Calculated properties

At the HSE06 ΔSCF on r2SCAN+rVV10 geometries level, a Cl atom (bonded to Cl) of intact adsorbed Cl2 on clean AlN(101̄0) slab (adsorption density 1.08 nm⁻²) (remark: not checked against measurements; at best metastable, as a reacted form is lower) shows a core-level Cl 2p3/2 binding-energy shift (relative to Cl bonded to Cl in gaseous Cl2) of -5.62 eV.
According to DFT-PBEsol, the band of the O-H stretch of hydrogen-bonded OH bonded to Si (2 modes per cell) at the reacting site before the step Hf-O-H* + GaMe3 → Hf-O-GaMe2* + CH4 (earlier: HfCl4 binds at O-H and loses Cl as HCl, then H2O replaces the grafted group's Cl with OH, releasing HCl (three times)) on low-cristobalite SiO₂(101) (single-silanol coverage: 4.9 nm⁻²) (cell covering 1.6 square nanometres) (remark: such values missed their lab check in r2SCAN+rVV10) has a harmonic wavenumber (intensity-weighted mean) of 3069 cm-1.
According to r2SCAN+rVV10, orthorhombic Pca2₁ ZrO₂ (epitaxially strained to the (011) plane of the polar phase at -3% biaxial strain, in its own lowest-energy orientation) has a volume per cation site of 32.84 Å³, a mean polar displacement of the anions from their fluorite sites of 0.304 Å and a mean in-plane stress (positive if tensile) of -11.8 GPa.
According to RPBE//rev-vdW-DF2, the reaction Al(iPr-amd)(C2H5)* → Al(iPr-amd)* + C2H5* on Al/Cu-terminated θ-CuAl2(101) (iPr-amd: N,N'-diisopropylacetamidinate) has an activation barrier from the adsorbed reactant of 0.43 eV.
At the DFT-HSE06 level, a substitutional fluorine impurity (F_O) in an amorphous oxide of Ga and Zn in the atomic ratio 1:5 (n-type limit (EF at the CBM), ½F₂ and ½O₂ reservoirs, O site with pre-defect bonds to Zn of 1.82, 2.05, 2.12 and 2.18 Å) (remark: a learned potential made the glass; not checked against measurements; one site in one model) shows a formation energy (charge +1) of -1.06 eV.
At the r2SCAN+rVV10 level, the reaction Mg-O + NH3 → Mg-NH2 + H-O of one molecule with one Mg-O bond in MgSiO₃ with an amorphous structure (representative site with a 2.09 Å Mg–O bond, target Mg bound to 5 O, leaving O bound to 1 Si and 3 Mg inclined at 91°, 95° and 104° to the bond, post-reaction) (remark: a learned potential made the glass; other bonds change too) shows a distance from the attacked Mg to the leaving O of 3.25 Å, a distance from the attacked Mg to the molecule's N of 2.12 Å, a distance from the molecule's N to the transferred H of 3.38 Å and a distance from the leaving O to the transferred H of 0.99 Å.
At the LC-ωPBE-D3(BJ)/SMD//B3LYP-D4 level, the aqueous cleavage of the Si-N bond of SiF3-NHSiH3 (a cluster model of silicon nitride) by water (6 further explicit waters, in pure water, associative path) (remark: this method missed its lab check) shows a Gibbs energy of the reactant complex relative to the separated reactants (25 °C) of 26.8 kJ/mol, a Gibbs energy of the first intermediate relative to the separated reactants (adduct, 25 °C) of -2.1 kJ/mol, a Gibbs energy of the second transition state relative to the separated reactants (H transfer, 25 °C) of 0.8 kJ/mol, a Gibbs energy of the second intermediate relative to the separated reactants (adduct, 25 °C) of -19.9 kJ/mol and a Gibbs energy of the product complex relative to the separated reactants (25 °C) of -45.7 kJ/mol.
According to DFT-r2SCAN, Zr migration by the vacancy mechanism in cubic Sc2O3 (Ia-3) (path: the lowest for long-range travel, on Sc's site, paired with a vacancy of Sc, charge -2) (remark: a rival form or path lies close; not checked against measurements) has a lowest principal value of the saddle's elastic dipole less the ground state's orientation average (positive if it expands the crystal) of -18.1 eV, a middle principal value of the saddle's elastic dipole less the ground state's orientation average (positive if it expands the crystal) of -1.3 eV and a highest principal value of the saddle's elastic dipole less the ground state's orientation average (positive if it expands the crystal) of 4.2 eV.
At the RPBE//r2SCAN+rVV10 level, the reaction NMe2* → NMe* + CH3* (ligand's decomposition on a metal; following HNMe2 → NMe2* + H) on uncovered W(110) surface (cell cross-section 1.13 nm² parallel to the surface) (remark: not checked against measurements) shows an activation barrier of 1.35 eV and a reverse barrier of 2.61 eV.
According to r2SCAN on HSE06 geometries, Ba on Hf's site next to N on O's site in monoclinic HfO2 (P21/c) (charge +2, spin 1/2, on the O site with 3 Hf at a mean 2.08 Å, about C1 symmetry, nucleus: Hf with 6 O at 2.00 to 2.22 Å, 3.26 Å from the atom with the most spin) (remark: the isotropic part lacks core polarization) has an isotropic ¹⁷⁷Hf hyperfine coupling a of 5.77 MHz and an axial ¹⁷⁷Hf hyperfine coupling b (A∥ = a + 2b) of 1.28 MHz.
At the RPBE on r2SCAN+rVV10 geometries level, a polar Pca2_1 ZrO₂(001) slab between the Ti faces of two TiB₂(0001) electrodes shorted together (8 cation monolayers, single-domain state, abrupt contacts to AlB₂-type TiB₂ strained onto the film, P defined relative to centrosymmetric cubic fluorite) (remark: the same calculation in r2SCAN+rVV10 missed its lab check; includes any change in the interface's bonding) shows a change in the electron barrier on polarization switching (pointing away from the electrode minus toward it) of 0.35 eV.
At the DFT-r2SCAN level, an O atom (bonded to 3 Ga; 3.10 Å from the defect) at interstitial H (charge +1; as a hydroxyl; nearest metals Ga at 2.5 Å, Ga at 2.6 Å, Ga at 3.1 Å, Ga at 3.4 Å and Ga at 3.5 Å) in non-crystalline Ga-Zn oxide of metal composition Ga:Zn = 5:1 (remark: such values missed their lab check; a learned potential made the glass) shows a quadrupole coupling C_Q of ¹⁷O of 6.51 MHz and a field-gradient asymmetry η of 0.38.
At the ωB97M-V//r2SCAN+rVV10 level, the reaction GeH4(g) + H* → GeH3* + H2(g) (exchange with a surface group; the molecule's H atom bonds to the surface group's H atom, and the rest of the molecule stays on the surface) at a surface Ga atom on hydrogen-covered GaN(0001) (fractional H surface coverage 0.75, slab supercell with 1.05 nm² surface area per side) (remark: not checked against measurements) shows an activation barrier (from the adsorbed state) of 1.32 eV, a transition-state energy (relative to the separated reactants) of 0.66 eV and a reverse barrier (from the adsorbed products) of 1.07 eV.
At the optB86b-vdW on r2SCAN geometries level, interstitial Cr in TaN (P-6m2) (remark: not checked against measurements) shows a solution energy (against bulk Cr) of 8.46 eV.
At the DFT-r2SCAN level, a Ga atom (bonded to 4 O; 3.98 Å from the defect) at an O vacancy holding two H (charge +2; as one H on metal and a hydroxyl; the missing O was bonded to 1 Ga and 2 Zn; nearest metals Ga at 1.7 Å, Zn at 2.1 Å, Zn at 2.1 Å, Zn at 2.9 Å and Zn at 3.8 Å) in non-crystalline Ga-Zn oxide of metal composition Ga:Zn = 1:1 (remark: not checked against measurements; a learned potential made the glass; without the cell's charged background, about 0.2 eV higher per unit of positive charge; with the core hole its sign may differ) shows an initial-state Ga 1s binding-energy shift (relative to its element's mean in the defect-free film) of -0.26 eV and an initial-state Ga 1s binding-energy shift (relative to the same atom without the defect) of 0.05 eV.
According to HSE06 on r2SCAN+rVV10 geometries, rock-salt AlN co-doped with 4.17 at.% Ca and 4.17 at.% Ge (cation basis) (no applied stress, one SQS realization with cell contents Al₄₄Ca₂Ge₂N₄₈) (remark: not checked against measurements) has a highest filled level relative to the wurtzite phase's (aligned at the anions) of 0.50 eV and a lowest empty level relative to the wurtzite phase's (aligned at the anions) of 0.01 eV.